Simulation summary

Calculations on a F atom occupying an I lattice site (FI) in Ba3S4I2 (C2/c) (reservoirs: phases into which the host would decompose) with r²SCAN+rVV10 with HSE06 band edges (remark: further charges may be stable) yield a formation energy at the VBM for charge state 0 of 1.31 eV.
Calculations on a (100) slab of tetragonal spinel Mn2TiO4 (terminated by a half-occupied layer of O, with Mn3Ti beneath, from the bulk band edges) with r²SCAN+U yield an IP of 5.16 eV.
With r²SCAN+rVV10, we obtain for a small hole polaron in BaMgBiF (P4/nmm) (remark: no self-trapped carrier was found) a polaron stabilization energy of 0.00 eV.
With CCSD(T) embedded in RPA+, we obtain for migration of the O interstitial in 4H-SiC (q=0) (remark: The program warned of gap_may_close; this method missed its lab check) a migration energy within the (0 0 1) plane of 2.91 eV.
Calculations on a statistically disordered mixed crystal of CuRh2S3Se (Fd-3m) with r²SCAN yield an average Cu–S nearest-neighbor distance of 2.28 Å, an average Cu–Se nearest-neighbor distance of 2.39 Å, an average Rh–S nearest-neighbor distance of 2.38 Å and an average Rh–Se nearest-neighbor distance of 2.47 Å.
Calculations on a Be atom occupying a B lattice site (BeB) in Sr6ScAl(BO3)6 (R-3) (growth conditions most conducive to defect formation) with r²SCAN with HSE06 band edges yield a formation energy at the VBM for charge state +1 of 0.89 eV, a formation energy at the VBM for charge state 0 of 2.15 eV and a formation energy at the VBM for charge state -1 of 3.50 eV.
Calculations on a (010) slab of YNbO2(SeO3)2 (Cmce) (terminated by a half-occupied layer of O, with O beneath) with r²SCAN yield a surface energy σ of 0.61 J/m^2.
With r²SCAN, we obtain for a Zr atom occupying a Hf lattice site (ZrHf) in HfO2 (Pca21) a trap level E_t − E_v (0/1−) of 4.81 eV.
Calculations on a Hg-on-Cu antisite (HgCu) in stannite-type Cu2HgSiTe4 (growth conditions most conducive to defect formation) with r²SCAN+rVV10 with HSE06 band edges yield a formation energy with the Fermi level at midgap of 0.50 eV.
Calculations on a (101) slab of behierite (TaBO4) (BO-terminated, with O beneath) with r²SCAN yield a surface LUMO depth below the bulk conduction band minimum of 0.32 eV and an azimuthally averaged tensile surface stress of 3.5 N/m.
Calculations on a Cl atom occupying an O lattice site (Cl_O) in TlVO(SO4)2 (P212121) (on the 4a site, fractional coordinates 0.21, 0.23, 0.62) with r²SCAN with HSE06 band edges (remark: further charges may be stable) yield a zero-phonon transition energy for hole capture by the q = 0 defect of 1.70 eV, a lattice relaxation energy for hole capture by the 0 charge state of 0.73 eV, a mean phonon energy ħω for hole capture at q = 0 of 87 meV, a classical barrier height E_b for nonradiative h⁺ capture at q = 0 of 0.32 eV, a peak emission energy E_em for hole capture at charge 0 (if radiative) of 0.97 eV and a full width at half maximum of the emission band at room temperature for hole capture at charge 0 of 0.61 eV.
Calculations on V on Zn's site in Zn2BeO3 (Imm2) with r²SCAN with HSE06 band edges (remark: further charges may be stable) yield a zero-phonon transition energy for electron capture by the q = +2 defect of 1.83 eV, a relaxation energy for electron capture in charge state +2 of 1.03 eV, a ⟨ħω⟩ (e⁻ capture, initial q = +2) of 76 meV, a lower bound on the HR factor for electron capture at charge +2 of 13.4, a configuration-coordinate crossing-point barrier for electron capture by the +2 charge state of 0.16 eV and a vertical emission energy for radiative electron capture by the +2 state of 0.81 eV.
Calculations on a (021) slab of ZrTe5 (Cmcm) (terminated by a half-occupied layer of Te, with a half-occupied layer of Te and Te beneath) with r²SCAN+rVV10 yield a surface energy σ of 0.26 J/m^2.
With r²SCAN+rVV10, we obtain for YPS4 (C2/m) an E_above_hull of 85 meV/atom, a cohesion energy of 4.52 eV per atom and a mass per unit volume of 2.77 g/cm3.
With r²SCAN+rVV10 with HSE06 band edges, we obtain for a Li atom occupying a Cd lattice site (LiCd) in ordered Mg0.5Cd0.5Se (P3m1) a trap level E_t − E_v (0/1−) of 0.42 eV and a trap depth E_c − E_t (0/1−) of 1.95 eV.
With HSE06, we obtain for a Se monovacancy (VSe) in In3SbSe6 (P21/m) (site multiplicity 2, Wyckoff letter e, coordinates 0.64 0.25 0.06) (remark: further charges may be stable; By its imaginary polar vibration the perfect crystal would distort at 0 K, and these numbers are for the undistorted form) a trap level E_t − E_v (2+/0) of 0.59 eV and a trap depth E_c − E_t (2+/0) of 0.54 eV.
With r²SCAN, we obtain for a (101) slab of AgBiF4 (I41/amd) (terminated by a half-occupied layer of F, with Ag beneath) an azimuthally averaged tensile surface stress of -0.2 N/m.
With r²SCAN+rVV10, we obtain for the (001) surface of Sr5As4 (Cmce) (ending in 2 Sr over As, from the bulk band edges) an IP of 2.43 eV.
Calculations on a Si atom occupying a B lattice site (SiB) in Sr6YAl(BO3)6 (R-3) with HSE06 yield a trap level E_t − E_v (1+/1−) of 4.78 eV and a trap depth E_c − E_t (1+/1−) of 2.04 eV.
With r²SCAN, we obtain for ordered Mg0.5Zn0.5O (P3m1) a ΔE_f of -2.25 eV per atom.
Calculations on a F atom occupying an O lattice site (FO) in massicot (PbO) with HSE06 yield a trap level E_t − E_v (1+/0) of 2.96 eV and a trap depth E_c − E_t (1+/0) of 0.00 eV.
Calculations on a (10-10) slab of Y5Si3 (P63/mcm) (YSi-terminated, with Y beneath) with r²SCAN yield an electron work function of 2.97 eV. Experimentally, Y5Si3 (P63/mcm) has a work function of 3.5 eV.
With r²SCAN, we obtain for Na2BiUO6 (P21/c) a computed band-gap energy of 0.00 eV.
With r²SCAN with HSE06 band edges, we obtain for interstitial Ag in delafossite AgInO2 (R-3m) (in equilibrium with the phases into which the crystal would decompose) a formation energy with the Fermi level at midgap of 1.13 eV.